DFT results

r2SCAN with core polarisation gives NV⁻ in diamond with back Si at (0, 0, +1)% strain, 0.53% ¹³C and 10% ²⁹Si an a_iso(¹³C) at C1 of 153 MHz.
VASP (PBE) and PyCCE gives 3C-SiC:NV⁻ (0.5% C-13, 1.5% Si-29) at an applied strain of (+0.5, +0.5, 0)% an a_iso(¹³C) at C1 of 39.8 MHz, a number of nuclear memory qubits per defect of 0.193, an inhomogeneous spin coherence time of 4.95 µs and a T_2 (Hahn echo) of 3.16 ms.
Our DFT code (PBE, 216 sites) and PyCCE gives the VV⁰ defect in cubic SiC strained by (+1.5, +1.5, 0)% with isotopic abundances of 2.2% for ¹³C and 0.8% for ²⁹Si an a_iso(¹³C) at C1 of 48.9 MHz, a number of nuclear memory qubits per defect of 0.425 and an inhomogeneous spin coherence time of 1.81 µs.